Calculated properties

Y2SbS3 in P-3m1, #164
functional: r²SCAN+rVV10
mass that the first step gives off as S: 12.2 %

CsCuHfS3 in P2_1/m, #11
functional: DFT-r2SCAN
mass that the first step gives off as S: 4.5 %